Calculated properties

MgMnRh2 (space group P4/mmm, no. 123)
functional: DFT-r2SCAN
plasma frequency: 3.79 eV
rms Fermi velocity: 3.70 ×10⁵ m/s
resistivity times mean free path: 14.0 ×10⁻¹⁶ Ω m²
lowest plasma frequency: 3.63 eV
highest plasma frequency: 3.87 eV
resistivity times mean free path along best axis: 13.9 ×10⁻¹⁶ Ω m²

LaPd8 (space group I4/mmm, no. 139)
functional: DFT-r2SCAN
plasma frequency: 4.04 eV
rms Fermi velocity: 3.21 ×10⁵ m/s
resistivity times mean free path: 12.0 ×10⁻¹⁶ Ω m²
lowest plasma frequency: 3.95 eV
highest plasma frequency: 4.22 eV
resistivity times mean free path along best axis: 10.2 ×10⁻¹⁶ Ω m²

SrNi3Zn6 (space group R3m, no. 160)
functional: DFT-r2SCAN
plasma frequency: 3.48 eV
rms Fermi velocity: 4.67 ×10⁵ m/s
resistivity times mean free path: 20.1 ×10⁻¹⁶ Ω m²
lowest plasma frequency: 3.23 eV
highest plasma frequency: 3.94 eV
resistivity times mean free path along best axis: 16.8 ×10⁻¹⁶ Ω m²

Er5Pd2In4 (space group Pbam, no. 55)
functional: DFT-r2SCAN
plasma frequency: 2.94 eV
rms Fermi velocity: 3.69 ×10⁵ m/s
resistivity times mean free path: 23.5 ×10⁻¹⁶ Ω m²
lowest plasma frequency: 1.85 eV
highest plasma frequency: 4.13 eV
resistivity times mean free path along best axis: 13.9 ×10⁻¹⁶ Ω m²

CaYPtCu (space group F-43m, no. 216)
functional: DFT-r2SCAN
plasma frequency: 5.70 eV
rms Fermi velocity: 6.56 ×10⁵ m/s
resistivity times mean free path: 10.3 ×10⁻¹⁶ Ω m²

Sc2RuPdGa4 (space group Amm2, no. 38)
functional: DFT-r2SCAN
plasma frequency: 3.93 eV
rms Fermi velocity: 3.88 ×10⁵ m/s
resistivity times mean free path: 13.4 ×10⁻¹⁶ Ω m²
lowest plasma frequency: 3.20 eV
highest plasma frequency: 4.57 eV
resistivity times mean free path along best axis: 10.1 ×10⁻¹⁶ Ω m²

Y2Rh7P4 (space group Pmn21)
functional: DFT-r2SCAN
plasma frequency: 2.16 eV
rms Fermi velocity: 2.37 ×10⁵ m/s
resistivity times mean free path: 27.4 ×10⁻¹⁶ Ω m²
lowest plasma frequency: 1.05 eV
highest plasma frequency: 2.56 eV
resistivity times mean free path along best axis: 18.0 ×10⁻¹⁶ Ω m²

YIrIn4 (space group Cmcm, no. 63)
functional: DFT-r2SCAN
plasma frequency: 4.58 eV
rms Fermi velocity: 7.43 ×10⁵ m/s
resistivity times mean free path: 18.0 ×10⁻¹⁶ Ω m²
lowest plasma frequency: 3.50 eV
highest plasma frequency: 5.33 eV
resistivity times mean free path along best axis: 13.4 ×10⁻¹⁶ Ω m²